DFT results

Compound	System	Method	Remark	Bond length O-F (to the surface) [Å]	Shortest bond length O-Al (to the surface) [Å]	Longest bond length O-Al (to the surface) [Å]	Height above the adsorbate-free surface's top heavy atom [Å]
Al2O3(0001) (α phase, fluorinated, bridging F: 15.3 nm⁻²)	O atom (bonded to F and 2 Al of the surface) of reacted atomic O (turned into FO (with F from the slab, on Al)), 0.73 nm⁻² coverage	r2SCAN+rVV10	other products may be lower	1.43	1.83	1.93	0.0